Calculated properties

Task: estimate the transition-state theory on rev-vdW-DF2//r2SCAN+rVV10 result for HfCl4 adsorbed on a full inhibitor layer of thiophene (bound by thiophene → C4H3S* + ½ H2; 4.7 per nm²), less one molecule per cell, on bare Cu(111) surface (1.48 nm² cell, gas at 10 Pa) (remark: not checked against measurements; the inhibitors move aside, over an unknown barrier; with estimated vibrations).
Answer: log10 of the equilibrium fractional coverage by the intact molecule at 250 °C, ignoring reactions -10.4

Q: What does transition-state theory on r2SCAN+rVV10 give for tetrakis(dimethylamido)hafnium adsorbed on a full inhibitor layer of 1-hexyne (bound by BuCCH + OH* → C6H9* + H2O; 5.0 per nm²), less one molecule per cell, on amorphous HfO2 with 6.7 OH per nm² (1.19 nm² cell, gas at 10 Pa) (remark: not checked against measurements; one patch of a glass that a learned potential made; with estimated vibrations)?
A: The log10 of the equilibrium fractional coverage by the intact molecule at 250 °C, ignoring reactions is -8.1.

Q: What does transition-state theory on optB88-vdW//r2SCAN+rVV10 give for MoO2Cl2 adsorbed on a full inhibitor layer of butanethiol (bound by BuSH → C4H9S* + ½ H2; 7.0 per nm²), less one molecule per cell, on bare Rh(111) (0.99 nm² cell, gas at 10 Pa) (remark: not checked against measurements; its electronic state is in doubt; r2SCAN+rVV10's magnetism here may be an artefact; the reference layer relaxed to a lower form; with estimated vibrations)?
A: The log10 of the equilibrium fractional coverage by the intact molecule at 400 °C, ignoring reactions is -7.3.

Task: estimate the transition-state theory on optB88-vdW//r2SCAN+rVV10 result for HfCl4 adsorbed on a full inhibitor layer of octylphosphonic acid (bound by OctPO3H2 + OH* → PC8H18O3* + H2O; 4.1 per nm²), less one molecule per cell, on amorphous SiO2 with 4.1×10¹⁴ OH/cm² (1.45 nm² cell, gas at 10 Pa) (remark: not checked against measurements; it binds more strongly between the inhibitors; one patch of a glass that a learned potential made; rates may be too high at low temperature; the reference layer relaxed to a lower form; the slab has a lower form; with estimated vibrations).
Answer: log10 of the equilibrium fractional coverage by the intact molecule at 250 °C, ignoring reactions -6.1

Q: What does transition-state theory on ωB97M-V//r2SCAN+rVV10 give for MoO2Cl2 adsorbed on a full inhibitor layer of trimethoxy(phenyl)silane (bound by SiPh(OMe)3 + H* → SiC8H11O2* + CH4O; 1.8 per nm²), less one molecule per cell, on amorphous Al2O3 with 7.2 OH per nm² (1.11 nm² cell, gas at 10 Pa) (remark: not checked against measurements; one patch of a glass that a learned potential made; the slab has a lower form; with estimated vibrations)?
A: The log10 of the equilibrium fractional coverage by the intact molecule at 400 °C, ignoring reactions is -2.6.

Task: estimate the transition-state theory on optB88-vdW//r2SCAN+rVV10 result for HfCl4 adsorbed on a full inhibitor layer of (dimethylamino)trimethylsilane (bound by SiMe3(NMe2) → SiC3H9* + C2H6N*; 1.2 per nm²), less one molecule per cell, on W(110) surface covered by half a monolayer of oxygen on triply coordinated sites in a (2×1) pattern (1.70 nm² cell, gas at 10 Pa) (remark: not checked against measurements; with estimated vibrations).
Answer: log10 of the equilibrium fractional coverage by the intact molecule at 250 °C, ignoring reactions 0.0

Q: What does transition-state theory on optB88-vdW//r2SCAN+rVV10 give for MoO2Cl2 adsorbed on a full inhibitor layer of acetylacetone (enol) (bound by Hacac + OH* → C5H7O2* + H2O; 2.8 per nm²), less one molecule per cell, on wz-CoO(0001) with 5.7 bridging OH nm⁻², as a model of the native oxide on cobalt (1.40 nm² cell, gas at 10 Pa) (remark: not checked against measurements; this method nearly closes the oxide's gap; with estimated vibrations)?
A: The log10 of the equilibrium fractional coverage by the intact molecule at 400 °C, ignoring reactions is 0.0.

Task: estimate the transition-state theory on rev-vdW-DF2//r2SCAN+rVV10 result for MoF6 adsorbed on a full inhibitor layer of aniline (bound by aniline → C6H6N* + ½ H2; 2.6 per nm²) on bare Mo(110) (1.54 nm² cell, gas at 10 Pa) (remark: not checked against measurements; each molecule is taken to wait as the bound ion; the adsorbed precursor is ionized, so this holds only at about one per cell; with estimated vibrations).
Answer: log10 of the equilibrium fractional coverage by the intact molecule at 400 °C, ignoring reactions -0.1

Q: What does transition-state theory on rev-vdW-DF2//r2SCAN+rVV10 give for tetrakis(dimethylamido)hafnium adsorbed on a full inhibitor layer of 3-hexyne (bound by hexyne + H* → C6H11*; 3.1 per nm²) on TiN(111), with a full layer of O in the places of the next N, and H on one O in three (1.62 nm² cell, gas at 10 Pa) (remark: not checked against measurements; with estimated vibrations)?
A: The log10 of the equilibrium fractional coverage by the intact molecule at 250 °C, ignoring reactions is -10.3.

Task: estimate the transition-state theory on r2SCAN+rVV10 result for (cyclopentadienyl)tris(dimethylamido)hafnium adsorbed on a full inhibitor layer of octylphosphonic acid (bound by OctPO3H2 → PC8H18O3* + ½ H2; 5.7 per nm²) on bare Ru(0001) (1.57 nm² cell, gas at 10 Pa) (remark: not checked against measurements; with estimated vibrations).
Answer: log10 of the equilibrium fractional coverage by the intact molecule at 250 °C, ignoring reactions -11.3

Q: What does transition-state theory on optB88-vdW//r2SCAN+rVV10 give for tricarbonyl(trimethylenemethane)ruthenium adsorbed on a full inhibitor layer of butylphosphonic acid (bound by BuPO3H2 + OH* → PC4H10O3* + H2O; 3.4 per nm²) on amorphous MoO3 with 4.1 OH per nm² (a model of molybdenum's native oxide) (1.46 nm² cell, gas at 10 Pa) (remark: not checked against measurements; one patch of a glass that a learned potential made; with estimated vibrations)?
A: The log10 of the equilibrium fractional coverage by the intact molecule at 250 °C, ignoring reactions is -7.6.

Task: estimate the transition-state theory on optB88-vdW//r2SCAN+rVV10 result for H2 adsorbed on Cu2O(100) with 5.6 bridging OH per nm² (a model of copper's native oxide), carrying the product of Ru(cymene)(chd) → C16H21Ru* + H* (by C-H scission, and then H2O leaves to the gas, taking the surface's OH with it) (1.43 nm² cell, gas at 10 Pa) (remark: not checked against measurements; the precursor's own reaction is doubtful).
Answer: log10 of the equilibrium fractional coverage by the intact molecule at 250 °C, ignoring reactions -8.0